Calculated properties

## the gas-phase reaction Mo((CH3)3CN)2Cl2 → Mo(CH3C(CH3)N)((CH3)3CN)Cl2 + CH3
optB88-vdW//PBE0-D3(BJ) results
remark: not checked against measurements
reaction enthalpy at 298 K: 249.6 kJ mol⁻¹

## ferroelectric orthorhombic (Pca2_1) HfO₂ (001) film sandwiched between short-circuited LaO-terminated LaNiO₃(001) electrodes, 8 cation planes thick, cubic perovskite LaNiO3 strained to fit the film, abrupt single-domain model, polarization counted from cubic fluorite, planes counted from the interface that the polarization points away from
r²SCAN+rVV10 results
remark: not checked against measurements; the electrode is strained by up to 6.6%; an electrode reconstructed
out-of-plane polar off-centering of cations relative to anions in cation plane 2: 0.28 Å
out-of-plane polar off-centering of cations relative to anions in cation plane 3: 0.28 Å
out-of-plane polar off-centering of cations relative to anions in cation plane 4: 0.28 Å
out-of-plane polar off-centering of cations relative to anions in cation plane 5: 0.28 Å
out-of-plane polar off-centering of cations relative to anions in cation plane 6: 0.28 Å
out-of-plane polar off-centering of cations relative to anions in cation plane 7: 0.27 Å

## alpha-quartz SiO2 (P3221), Al on Si's site, charge +1, spin 1, about C2 symmetry, nucleus: Si with 4 O at 1.60 to 1.63 Å, 3.87 Å from the atom with the most spin, mean of 2 alike
HSE06 results
remark: HSE06, which gave the structure, may spread the hole too far; the isotropic part lacks core polarization
smallest-magnitude principal value of the ²⁹Si hyperfine tensor: 1.58 MHz
median-magnitude eigenvalue of A(²⁹Si): 2.31 MHz
²⁹Si principal hyperfine coupling constant of largest magnitude: 2.35 MHz

## monoclinic ZrO₂, titanium–carbon defect pair (Ti_Zr–C_O), charge -2, at a 4-fold site of O, C1 symmetry, local vibrational mode: the only one, mainly a stretch of Ti-C
r2SCAN results
remark: the structure may be metastable in r2SCAN
fractional contribution of the defect's carbon atom to the kinetic energy of the mode: 0.79
kinetic energy fraction of the mode localized on a Ti neighbor at 1.89 Å from the defect C: 0.05

## the gas-phase dissociative ionization e⁻ + Hf(MeCp)2Me(OMe) → Hf(MeCp)2(OMe) + CH3⁺ + 2 e⁻
B2GP-PLYP-D3(BJ)//ωB97X-D3(BJ) results
remark: not checked against measurements
thermochemical reaction threshold ΔE(0 K): 12.58 eV

## Si(110)-H surface, reaction H* + H* → H2(g) (recombinative desorption) at two bonded surface atoms (Si-H and Ge-H), 1.25 nm² cell
RPBE//r²SCAN+rVV10 results
remark: r2SCAN+rVV10 missed its lab check on barriers; a higher saddle may lie on the way; other bonds change too; the surface rearranged as it relaxed
energy barrier: 2.23 eV
barrier for the back reaction of the adsorbed products: 0.82 eV

## an adlayer of atomic H on Ru(0001), 1.02 nm² cell
rev-vdW-DF2 results
Φ(θ = 9.8 nm⁻²): 5.28 eV
q_Bader per adsorbate (average, 9.8 nm⁻²): -0.24 e
Φ(θ = 11.8 nm⁻²): 5.26 eV
q_Bader per adsorbate (average, 11.8 nm⁻²): -0.24 e
Φ(θ = 13.8 nm⁻²): 5.24 eV
q_Bader per adsorbate (average, 13.8 nm⁻²): -0.23 e

## Sb_4 on clean distorted-cubic TaN(100), lowest form found, unreacted with the surface
RPBE results
remark: the same calculation in r2SCAN+rVV10 missed its lab check; a soft, vacancy-free slab, unlike the real crystal
binding energy per atom relative to isolated adatoms (positive = bound): 0.63 eV
E_detach (one atom to an isolated adatom): 0.90 eV
Eb = (E_slab + n E_atom − E_cluster/slab)/n: 2.82 eV
energy required to break up into separate 2- and 2-atom clusters on the surface: 0.53 eV

## Re adatom on free-standing 1L 1H-MoS₂ with a MoS6 nanopore (one Mo and all six S bonded to it absent)
RPBE on r²SCAN+rVV10 geometries results
remark: not checked against measurements; the empty opening is metastable; a trap on the path costs more to leave; leaving the opening costs more
through-sheet diffusion barrier from where the atom lands: 0.38 eV

## CrB-type ZrNi, r2SCAN structure, axes a < c < b
r²SCAN + Boltzmann transport with a constant mean free path results
remark: this method missed its lab check; the lattice has imaginary phonons at 295 K in one or more functionals; a component's sign depends on the scattering that is assumed; the bands' parts of the mean Hall coefficient nearly cancel, so unequal scattering could change even its sign
low-field Hall coefficient R0 for H ∥ a at T = 295 K: 0.334 ×10⁻¹⁰ m³/C
ordinary Hall coefficient for B ∥ b and ωcτ ≪ 1 at 295 K (RH < 0 for electrons): 0.758 ×10⁻¹⁰ m³/C
low-field ordinary RH (295 K, H ∥ c): -1.88 ×10⁻¹⁰ m³/C
low-field ordinary Hall constant at 295 K, averaged over field directions (positive if hole-like): -0.261 ×10⁻¹⁰ m³/C

## diamond cubic Si (Fd-3m), C on Si's site next to interstitial N, charge 0, spin 1/2, about C1 symmetry, nucleus: Si with 4 Si at 2.36 to 2.44 Å, 5.74 Å from the atom with the most spin
HSE06 results
Voronoi spin population of the atom: 0.045 electrons
spin-up minus spin-down s occupation in the atom's PAW sphere: 0.007 electrons
integrated p spin density inside the atomic PAW sphere: 0.016 electrons

## gaseous GeF(NH2), name: amidofluorogermanium
ωB97M-V//ωB97X-D3(BJ) results
Ge 4s character of the orbital vacated on vertical ionization: 38 %
Ge 4p character of the orbital vacated on vertical ionization: 26 %
F 2p character of the orbital vacated on vertical ionization: 14 %
N 2p character of the orbital vacated on vertical ionization: 13 %
RMS radius of the orbital vacated by vertical ionization: 1.6 Å

## monoclinic HfO₂ (P2₁/c, no. 14), fluorine incorporated on the oxygen sublattice (F_O), charge 0, spin 1/2, on the O site with 3 Hf at a mean 2.08 Å, about C1 symmetry, nucleus: O with 4 Hf at 2.12 to 2.28 Å, 2.13 Å from the atom with the most spin
HSE06 results
isotropic ¹⁷O hyperfine constant A_iso: -4.12 MHz
¹⁷O anisotropic hfi parameter (A∥ − a)/2: -7.12 MHz
eQV_zz/h at the ¹⁷O nucleus: 0.41 MHz
EFG asymmetry (Vxx − Vyy)/Vzz: 0.53
Voronoi spin population of the atom: 0.089 electrons
integrated p spin density inside the atomic PAW sphere: 0.022 electrons

## adsorbate-free Cu (111) facet, Se atom (bonded to 2 H, and to Cu of the surface) of intact adsorbed H2Se, coverage 1.14 per nm²
r²SCAN+rVV10 results
d(Se–H): 1.47 Å
interatomic distance of the Se-Cu bond (adsorbate to substrate): 2.48 Å
height h above the top non-H atom of the adsorbate-free slab: 2.6 Å

## adsorbed cyclo-CH₂CH₂CH₂CH₂CHCH on the (110) surface of molybdenum
rev-vdW-DF2 results
remark: this method missed its lab check
ΔE_ads (negative for stable adsorption): -1.74 eV
E_form using CH₄ gas and H₂ gas as references: 3.48 eV

## amorphous multicomponent oxide with In, Ga and Zn cations in a mole ratio of 1:4:1, Ga atom (bonded to 6 O; 3.69 Å from the defect) at an O vacancy (charge 0; the missing O was bonded to 3 Ga; nearest metals Ga at 1.5 Å, Ga at 1.7 Å, Ga at 2.3 Å, Ga at 3.1 Å and Zn at 3.1 Å)
r2SCAN results
remark: not checked against measurements; a learned potential made the glass; with the core hole its sign may differ
initial-state Ga 1s core-level binding energy shift relative to the Ga average in the defect-free film: -0.45 eV
initial-state Ga 1s core-level binding energy shift relative to the same atom in the defect-free structure: 0.06 eV